DFT results

Task: estimate the DFT (r2SCAN) result for monoclinic Sn2Cu2Y in C2/m, monoclinic.
Answer: density of states at the Fermi level 0.23 per eV per atom